DFT results

HSE06 gives the silicon-chlorine pair (Si_Al–Cl_O) in alpha-aluminum oxide (R-3c) (charge -1, spin 1/2, about C1 symmetry, nucleus: O with 3 Al at 1.82 to 1.88 Å and 1 Si at 2.03 Å, 2.03 Å from the atom with the most spin) a Fermi contact hyperfine coupling a_iso of ¹⁷O of -41.1 MHz, a uniaxial hyperfine constant b of the oxygen-17 nucleus (A∥ = a + 2b) of -8.47 MHz, a quadrupolar coupling constant χ of oxygen-17 of -2.08 MHz, an electric field gradient asymmetry parameter of 0.36, an integrated spin magnetization in the atom's Voronoi volume of 0.057 electrons and a net s-electron spin within the atom's projector augmented-wave sphere of 0.005 electrons. r2SCAN on HSE06 geometries predicts that the tungsten-carbon pair (W_Hf–C_O) in m-hafnia (charge +1, spin 1/2, on the O site with 4 Hf at a mean 2.20 Å, about C1 symmetry, nucleus: O with 3 Hf at 2.15 to 2.27 Å, 1 W at 2.20 Å, 1 C at 2.44 Å and 1 O at 2.44 Å, 2.44 Å from the atom with the most spin) (remark: this charge is never the stable one; in a test radical the isotropic part was over 25% off the all-electron value) has a Fermi contact hyperfine coupling a_iso of ¹⁷O of -47.1 MHz and a uniaxial hyperfine constant b of the oxygen-17 nucleus (A∥ = a + 2b) of -15.4 MHz. HSE06 gives the titanium-aluminum pair (Ti_Hf–Al_Zr) in ordered Hf0.5Zr0.5O2 (Pc) (polar orthorhombic phase, Hf and Zr in alternate (001) planes, charge 0, spin 1/2, about C1 symmetry, nucleus: O with 1 Al at 1.97 Å, 1 Hf at 2.31 Å and 1 Zr at 2.46 Å, with the most spin) (remark: a lower, rearranged state exists) a Fermi contact hyperfine coupling a_iso of ¹⁷O of -51.6 MHz, a uniaxial hyperfine constant b of the oxygen-17 nucleus (A∥ = a + 2b) of -126 MHz, a quadrupolar coupling constant χ of oxygen-17 of -13.6 MHz, an electric field gradient asymmetry parameter of 0.28, an integrated spin magnetization in the atom's Voronoi volume of 0.844 electrons and a net s-electron spin within the atom's projector augmented-wave sphere of 0.013 electrons. HSE06 predicts that the sulfur-lithium pair (S_O–Li_Ga) in beta-gallium(III) oxide (charge +1, spin 1/2, on the Ga site with 4 O at a mean 1.84 Å and the O site with 3 Ga at a mean 1.91 Å, about C1 symmetry, nucleus: O with 3 Ga at 1.84 to 1.90 Å, 3.22 Å from the atom with the most spin) (remark: this charge is never the stable one) has a Fermi contact hyperfine coupling a_iso of ¹⁷O of -9.17 MHz, a uniaxial hyperfine constant b of the oxygen-17 nucleus (A∥ = a + 2b) of -3.39 MHz, a quadrupolar coupling constant χ of oxygen-17 of 7.25 MHz, an electric field gradient asymmetry parameter of 0.15, an integrated spin magnetization in the atom's Voronoi volume of 0.022 electrons and a net s-electron spin within the atom's projector augmented-wave sphere of 0.001 electrons. PBEsol on HSE06 geometries gives the nitrogen-hafnium pair (N_O–Hf_Zr) in monoclinic zirconium dioxide (P21/c) (charge +2, spin 1/2, on the O site with 3 Zr at a mean 2.09 Å, about C1 symmetry, nucleus: O with 1 Hf at 2.06 Å and 2 Zr at 2.08 to 2.13 Å, 2.71 Å from the atom with the most spin) a Fermi contact hyperfine coupling a_iso of ¹⁷O of -7.69 MHz, a uniaxial hyperfine constant b of the oxygen-17 nucleus (A∥ = a + 2b) of -5.75 MHz, a quadrupolar coupling constant χ of oxygen-17 of -0.81 MHz and an integrated spin magnetization in the atom's Voronoi volume of 0.036 electrons.